Simulation summary

1. CrVBO₅ (C2/c): r²SCAN magnetization M 0.25 μB per atom
2. gamma′-TiCo₃: r²SCAN magnetization M 0.71 μB per atom
3. Cs₂TlSb (Fm3̄m): r²SCAN+rVV10 magnetization M 0.00 μB per atom
4. Fe3CoAl4 (P1): r²SCAN magnetization M 0.00 μB per atom
5. Al₄As₂Se₃ (I4₁/amd): r²SCAN+rVV10 magnetization M 0.00 μB per atom
6. PbCu2O2 (C2/c): r²SCAN magnetization M 0.00 μB per atom
7. RbInTe2 (C2/c): r²SCAN+rVV10 magnetization M 0.00 μB per atom
8. InZrTaN₄ (Pnma): r²SCAN magnetization M 0.00 μB per atom
9. FeHfZrS5 (C2/m): r²SCAN+rVV10 magnetization M 0.00 μB per atom
10. ordered Cd₀.₄Zn₀.₆O (Pmn2₁): r²SCAN magnetization M 0.00 μB per atom
11. BiBO₃ (R3m): r²SCAN+rVV10 magnetization M 0.00 μB per atom
12. Ti₅As₂ (Pnma): r²SCAN+rVV10 (remark: the magnetic order is undecided) magnetization M 0.04 μB per atom
13. Y₂Mn₃P₄ (Cmc2₁): r²SCAN+rVV10 magnetization M 0.00 μB per atom
14. Cd2Nb2O6F (Fd-3m): r²SCAN magnetization M 0.00 μB per atom
15. HfIrSi (Pnma): r²SCAN magnetization M 0.00 μB per atom
16. ZnCo₃MnFe₆GeO₁₆ (Cm): r²SCAN+U magnetization M 0.79 μB per atom